Within PET-OMAD-S (machine-learned potential), a neutral Sn vacancy in Ti2CSn MAX phase (P63/mmc) (under +1.6% of biaxial strain in the (0001) plane (on the ordered crystal's own axes), 32-atom cell, from the pure elements) is found to have an E_f of 2.0 eV.

A neutral Se-on-Mo antisite (Se_{Mo}) in ordered W0.5Mo0.5SSe (P-6m2) (vs. pure elements, 24 atoms/cell) was studied in LDA (remark: doubtful: it includes the strain energy of another functional's geometry), where its E_f equals 5.4 eV.

A neutral Rb vacancy (next to 4 Br and 2 I) in Rb2BrI (P4/mmm) (32-atom cell, from the pure elements) was studied in PBEsol, where its E_f equals 4.6 eV.

Within PBE+D3(BJ), a neutral Sb-on-Te antisite (site 2 of 2) in a sheet of Sb3GaSe4Te2 (20-atom cell, from the pure elements) (remark: doubtful: it includes the strain energy of another functional's geometry) is found to have an E_f of 1.2 eV.

Within PET-OMat-S (machine-learned potential), a neutral Cr vacancy (V_{Cr}) in CrSBr (Pmmn) (vs. pure elements, 36 atoms/cell) (remark: doubtful: it includes the strain energy of another functional's geometry) is found to have an E_f of 3.3 eV.

A neutral Zn-on-Mg antisite (site 2 of 3) in Mg3ZnO4 (Pm) (32-atom cell, from the pure elements) was studied in PBE+D3(BJ) (remark: doubtful: it includes the strain energy of another functional's geometry), where its E_f equals 2.5 eV.

Within PBE, a neutral Bi vacancy (V_{Bi}) in a sheet of BiSbSe3 (vs. pure elements, 20 atoms/cell) is found to have an E_f of 2.9 eV.

A neutral interstitial O atom (O_{i}) in ordered Hg0.5Zn0.5S (R3m) (vs. pure elements, 28 atoms/cell) was studied in SCAN (remark: doubtful: it includes the strain energy of another functional's geometry), where its E_f equals -0.4 eV.

A neutral Zr vacancy in rock-salt ZrN (Fm-3m) (32-atom cell, N-rich) was studied in LDA (remark: doubtful: it includes the strain energy of another functional's geometry), where its E_f equals -0.2 eV.

A neutral In vacancy (V_{In}) in CuAu-I ordered In0.5Ga0.5As (P-4m2) (vs. pure elements, 32 atoms/cell) was studied in r2SCAN, where its E_f equals 3.6 eV.

Within PBEsol, a neutral Ni vacancy in H2NiO2 (P-3m1) (under +0.75% of biaxial strain in the (0001) plane, 45-atom cell, from the pure elements) (remark: doubtful: it includes the strain energy of another functional's geometry) is found to have an E_f of 0.6 eV.

A neutral C vacancy in Nb2C (P-3m1) (27-atom cell, C-rich) was studied in PET-OMat-S (machine-learned potential), where its E_f equals 2.5 eV.

Within LDA, a neutral Ga vacancy (4-fold site) in Mg2Ga3AlO8 (Imm2) (28-atom cell, from the pure elements) is found to have an E_f of 10.7 eV.

A neutral Ga-on-Zn antisite (Ga_{Zn}) in InGaZnO4 (R3m) (vs. pure elements, 28 atoms/cell) was studied in SevenNet-l3i5 (machine-learned potential), where its E_f equals -0.4 eV.

Within RPBE, a neutral interstitial N atom (N_{i}) in RhIrO4 (Cmmm) (vs. pure elements, 24 atoms/cell) (remark: doubtful: it includes the strain energy of another functional's geometry) is found to have an E_f of 4.2 eV.

A neutral Ti vacancy (Vac_{Ti}) in TiVC2 (P4/mmm) (vs. pure elements, 32 atoms/cell) was studied in r2SCAN, where its E_f equals 7.1 eV.

A neutral Hg vacancy (V_{Hg}) (site 3 of 3) in Cd2Hg3ZnTe6 (P3m1) (vs. pure elements, 36 atoms/cell) was studied in PBEsol (remark: doubtful), where its E_f equals 1.5 eV.

A neutral O vacancy (V_{O}) (4-fold site) in ordered Sn0.5Si0.5O2 (Cmmm) (vs. pure elements, 24 atoms/cell) was studied in PBE+D3 (remark: doubtful: it includes the strain energy of another functional's geometry), where its E_f equals 3.2 eV.

The neutral Ge self-interstitial (Ge_{i}) in Ge3N4 (I-43d) (28-atom simulation cell, N-rich chemical potentials) was studied in r2SCAN (remark: doubtful: it includes the strain energy of another functional's geometry), where its E_f equals 7.9 eV.

A neutral interstitial N atom (N_{i}) in CuO (P42/mmc) (32-atom simulation cell, Cu-rich chemical potentials) was studied in PET-OMAD-S (machine-learned potential), where its E_f equals 2.5 eV.

Within r2SCAN+rVV10, a neutral Al-on-In antisite in InAlP2 (Pmc21) (32-atom cell, from the pure elements) is found to have an E_f of -0.7 eV.

A neutral Na-on-Ni antisite (Na_{Ni}) in Na2NiO2 (Immm) (vs. pure elements, 35 atoms/cell) was studied in PBEsol, where its E_f equals 0.4 eV.

Within rev-vdW-DF2, a neutral Mo vacancy (V_{Mo}) (site 1 of 3) in NbMo3S7Se (P3m1) (vs. pure elements, 36 atoms/cell) (remark: doubtful: it includes the strain energy of another functional's geometry) is found to have an E_f of 5.3 eV.

A neutral Al-on-In antisite (site 1 of 3) in InAlSe2 (Cm) (36-atom cell, from the pure elements) was studied in optB88-vdW (remark: doubtful: it includes the strain energy of another functional's geometry), where its E_f equals -0.8 eV.